{"compound": "Hf1 Mn2 O9 Sr3", "space_group": "P4mm", "system": "-0.75% (001) biaxial strain", "method": "PET-OMat-S (machine-learned potential)", "remark": "doubtful", "cell volume per atom [Å3/atom]": 12}
{"compound": "Al1 Ta1", "space_group": "R-3m", "method": "EAM (force field)", "remark": "doubtful: it relaxed to a cell whose proportions differ from the given one's by over 8%", "cell volume per atom [Å3/atom]": 18}